DFT results

At the r2SCAN+U level, Cs2HgPuBr6 (Pmmn) shows a principal EFG component Vzz at the Cs site of 3.13 ×10²¹ V/m², an EFG asymmetry parameter η at the Cs site of 0.75, an absolute value of eQV_zz/h at the cesium nucleus of 0.259 MHz and a highest NQR transition frequency for Cs of 0.052 MHz.

At the DFT (r2SCAN) level, Sn3ZnNa2 (Cm) shows a principal EFG component Vzz at the Zn site of 1.04 ×10²¹ V/m², an EFG asymmetry parameter η at the Zn site of 0.40, an absolute value of eQV_zz/h at the zinc nucleus of 3.07 MHz and a highest NQR transition frequency for Zn of 0.895 MHz.

At the DFT (r2SCAN) level, Mn2Zr2Si2C (C2/m) shows a principal EFG component Vzz at the Zr site of -2.07 ×10²¹ V/m², an EFG asymmetry parameter η at the Zr site of 0.58, an absolute value of eQV_zz/h at the zirconium nucleus of 8.82 MHz, a highest NQR transition frequency for Zr of 2.50 MHz, a principal EFG component Vzz at the Mn site of -3.47 ×10²¹ V/m² and an EFG asymmetry parameter η at the Mn site of 0.70.

At the r2SCAN+rVV10 level, Mg2Tl3SbTe6 (C2/m) shows a principal EFG component Vzz at the Mg site of 0.15 ×10²¹ V/m², an EFG asymmetry parameter η at the Mg site of 0.86, an absolute value of eQV_zz/h at the magnesium nucleus of 0.722 MHz, a highest NQR transition frequency for Mg of 0.195 MHz, a principal EFG component Vzz at the Sb site of -1.78 ×10²¹ V/m² and an EFG asymmetry parameter η at the Sb site of 0.06.